Computed values

rhombohedral AuCu6 (R-3m) (-1% uniaxial strain along [0001]) was studied in DFT (PBEsol) (remark: doubtful), where its avg. transverse strain εT equals 0.297 %.
Within DFT (PBE), ScAg2 (I4/mmm) (+1% uniaxial strain along [110]) is found to have an avg. transverse strain εT of -0.179 %.
trigonal CSi3 (P3m1) (+1% uniaxial strain along [0001]) was studied in DFT (PBE), where its avg. transverse strain εT equals -0.279 %.
Within DFT (PBE), trigonal In2GaN2As (P3m1) (-2% uniaxial strain along [0001]) is found to have an avg. transverse strain εT of 0.581 %.
Within DFT (PBE), rutile TiO2 (-2% uniaxial strain along [001]) is found to have an avg. transverse strain εT of 0.684 %.
Within DFT (PBEsol), rhombohedral NaLiNb2O6 (R3) (+1% uniaxial strain along [0001]) is found to have an avg. transverse strain εT of -0.252 %.
Within DFT (PBEsol), NaBa4Bi3O (I4/mcm) (+1% uniaxial strain along [001]) is found to have an avg. transverse strain εT of -0.313 %.
Within DFT (PBEsol), trigonal Hg2STe (P3m1) (-2% uniaxial strain along [0001]) is found to have an avg. transverse strain εT of 0.664 %.